DFT results

amorphous InGaZnO4, O atom (bonded to 1 In, 2 Ga and 1 Zn at 1.85 to 2.40 Å), defect-free, quenched sample 2 | r²SCAN (remark: such values missed their lab check; a learned potential made the glass) | quadrupole coupling C_Q of ¹⁷O 3.63 MHz | field-gradient asymmetry η 0.73